Calculated properties

1. amorphous form of InGaZnO₄, In atom (neighbours O at 2.04, 2.11, 2.16, 2.24 and 2.26 Å; H at 2.13 Å; nearest metal Zn at 3.04 Å; 2.13 Å from the defect) at an O vacancy holding two H (charge +1; as two H on metals; the missing O was bonded to 3 In and 1 Zn; nearest metals Zn at 1.7 Å, In at 2.3 Å, In at 2.3 Å, In at 2.5 Å and Zn at 3.0 Å): HSE06 on r2SCAN geometries (remark: a learned potential made the glass; the structure isn't a minimum in HSE06; this method's Ga and In couplings were 30 to 70% too small in two measured radicals; the isotropic part lacks core polarization; this form is never the stable one in HSE06) ¹¹⁵In hyperfine tensor average (Axx + Ayy + Azz)/3 7.1 MHz, ¹¹⁵In hyperfine interaction along the principal axis of weakest coupling -5.5 MHz, intermediate-magnitude principal value of the ¹¹⁵In hyperfine tensor -9.5 MHz, largest-magnitude eigenvalue of the In-115 hyperfine matrix 36.1 MHz